According to MGGAC, Ru12Mo [Im-3, No. 204] has a density of electronic states g(E) within roughly 0.4 eV on either side of the Fermi level of 1.093 states/eV per atom. At the EAM (force field) level, Ta3Pd2 [I4/mmm] shows an elastic modulus C44 of 82.58 GPa and a Poisson's ratio (Voigt–Reuss–Hill average) of 0.366. According to PBEsol, Ni4Co2Fe6Mn3 [P-1, No. 2] (remark: doubtful) has a calculated band-gap energy of 0.00 eV. At the HSE06 level, Sr2Mg2SiGa [P2_1/m, No. 11] (remark: doubtful: it includes the strain energy of another functional's geometry) shows a formation energy from the elements of -0.38 eV atom⁻¹. According to mBJ, Cs3AsO4 (cesium orthoarsenate) [Imm2, No. 44] has an electron effective mass of 0.50 m0. According to HSE06, ZrNi6Zn [P-6m2] (on the lattice of TiNi6Zn) has a calculated band-gap energy of 0.00 eV. At the BLYP+SOC level, SbNiF6 [R-3, No. 148] (under 6 GPa pressure) shows a density of electronic states g(E) within roughly 0.2 eV on either side of the Fermi level of 0.299 states/eV per atom, a largest local spin magnetic moment μ_spin of 1.489 μB and a largest magnitude of the atomic orbital moment μ_L of 0.122 μB. At the EAM (force field) level, CoWTaTi [F-43m, No. 216] shows a cell volume per atom of 15.9 A^3/atom.